Calculated properties

r2SCAN+rVV10 predicts that HfCoS₃ (No. 164) has a density of 5.38 g/cm^3, a formation energy with respect to competing phases of 55 meV per atom and an E_coh of 5.41 eV per atom.
DFT (r2SCAN) predicts that TaRu₃TiSr₆O₁₈ (No. 146) has a density of 6.08 g/cm^3, a formation energy with respect to competing phases of -4 meV per atom and an E_coh of 5.80 eV per atom.
r2SCAN+rVV10 gives Cu5InSe4 (P63/mmc) a density of 6.39 g/cm^3, a formation energy with respect to competing phases of 104 meV per atom, an E_coh of 3.61 eV per atom and a N(EF) of 0.13 per eV per atom.
r2SCAN+rVV10 predicts that AsF (P21) has a density of 4.27 g/cm^3, a formation energy with respect to competing phases of 13 meV per atom and an E_coh of 3.49 eV per atom.
DFT (r2SCAN) gives GaBa₂Se₃ (No. 2) a density of 4.64 g/cm^3, a formation energy with respect to competing phases of 37 meV per atom and an E_coh of 4.21 eV per atom.
r2SCAN+rVV10 gives Rh₂GeS₅ (No. 5) a density of 4.71 g/cm^3 and an E_coh of 4.40 eV per atom.
Experimentally, Fe4N (Pm-3m) has a density of 7.21 g/cm³ (roaldite, γ'). DFT (r2SCAN) predicts that γ′-tetrairon nitride (No. 221) has a density of 7.24 g/cm^3, a formation energy with respect to competing phases of 21 meV per atom, an E_coh of 4.75 eV per atom and a N(EF) of 0.48 per eV per atom.
r2SCAN+rVV10 gives Bi2Zn2Mn3In4Te8 (C2) a density of 5.82 g/cm^3, a formation energy with respect to competing phases of 72 meV per atom and an E_coh of 2.97 eV per atom.
DFT (r2SCAN) gives LaY2Fe4Rh2GeSi5 (Cmcm) a density of 6.40 g/cm^3, an E_coh of 5.33 eV per atom and a N(EF) of 0.396 per eV per atom.
r2SCAN+rVV10 gives HgAlSiSb3 (P3m1) a density of 5.87 g/cm^3, a formation energy with respect to competing phases of 170 meV per atom, an E_coh of 2.86 eV per atom and a N(EF) of 0.33 per eV per atom.
DFT (r2SCAN) gives Au2GeMoO6 (C2221) a density of 7.84 g/cm^3, a formation energy with respect to competing phases of 110 meV per atom, an E_coh of 4.63 eV per atom and a N(EF) of 0.05 per eV per atom.
DFT (r2SCAN) predicts that Ni₅MgSc (No. 146) has a density of 6.73 g/cm^3, a formation energy with respect to competing phases of 29 meV per atom, an E_coh of 4.44 eV per atom and a N(EF) of 0.75 per eV per atom.
DFT (r2SCAN) predicts that ReFe₃O₈ (No. 5) has a density of 6.16 g/cm^3, a formation energy with respect to competing phases of 108 meV per atom and an E_coh of 5.27 eV per atom.
DFT (r2SCAN) gives HfPdO₄ (No. 164) a density of 7.77 g/cm^3, a formation energy with respect to competing phases of 173 meV per atom and an E_coh of 5.59 eV per atom.
When Co (hcp, P63/mmc) is measured, the cohesive energy is 102 kcal/mol, or 4.42 eV per atom (heat of sublimation). When Co (α, hexagonal, P63/mmc) is measured, the density is 8.85 g/cm³ (293 K). DFT (r2SCAN) gives dhcp Co (P63/mmc) a density of 9.16 g/cm^3, a formation energy with respect to competing phases of 23 meV per atom, an E_coh of 4.71 eV per atom and a N(EF) of 0.63 per eV per atom.
r2SCAN+rVV10 predicts that Pb₂AgTlTe₂ (No. 156) has a density of 7.39 g/cm^3, a formation energy with respect to competing phases of 325 meV per atom, an E_coh of 2.80 eV per atom and a N(EF) of 0.14 per eV per atom.
r2SCAN+U gives V₂MgO₃ (No. 164) a density of 4.92 g/cm^3 and a formation energy with respect to competing phases of 5 meV per atom.
DFT (r2SCAN) predicts that GeRu₂O₅ (No. 2) has a density of 6.58 g/cm^3, a formation energy with respect to competing phases of 188 meV per atom, an E_coh of 5.00 eV per atom and a N(EF) of 0.23 per eV per atom.
r2SCAN+U gives Zn₂Ni₂O₅ (No. 166) a density of 6.36 g/cm^3.
DFT (r2SCAN) predicts that TaNi₂Si (No. 194) has a density of 10.67 g/cm^3, a formation energy with respect to competing phases of 89 meV per atom, an E_coh of 6.02 eV per atom and a N(EF) of 0.67 per eV per atom.
DFT (r2SCAN) gives PtNi₃Ta₄B₄ (No. 6) a density of 13.92 g/cm^3, a formation energy with respect to competing phases of 58 meV per atom, an E_coh of 7.01 eV per atom and a N(EF) of 0.09 per eV per atom.
r2SCAN+rVV10 gives ScLa₃As₄ (No. 194) a density of 5.79 g/cm^3, a formation energy with respect to competing phases of 158 meV per atom, an E_coh of 5.26 eV per atom and a N(EF) of 0.03 per eV per atom.
DFT (r2SCAN) gives AuFeSi₂ (No. 13) a density of 9.38 g/cm^3, a formation energy with respect to competing phases of 72 meV per atom, an E_coh of 4.50 eV per atom and a N(EF) of 0.22 per eV per atom.
r2SCAN+rVV10 predicts that Ti₂PtTe₄ (No. 11) has a density of 7.60 g/cm^3, a formation energy with respect to competing phases of 90 meV per atom, an E_coh of 4.42 eV per atom and a N(EF) of 0.49 per eV per atom.